crystal & system & method & remark & effective charge of a metal atom over its polar displacement [e] \\
\hline
SnS-type Janus monolayer PbSnS2 having Sn–S atoms on the top face and Pb–S atoms on the bottom face & geometry optimization started from a polar phase & DFT (PBEsol) & not checked against measurements & 4.8 \\